DFT results

formula, symmetry, theory, bulk modulus [GPa]
monoclinic Ba2BiPbO6, #12, SevenNet-l3i5 (machine-learned potential), 103
monoclinic Nb3Al8, #12, PET-OMat-S (machine-learned potential), 126
monoclinic In3Ga2AsSb4, #8, PET-MAD-S 1.6 (machine-learned potential), 46
monoclinic NiPd3GeSi3, #6, PET-OMat-S (machine-learned potential), 139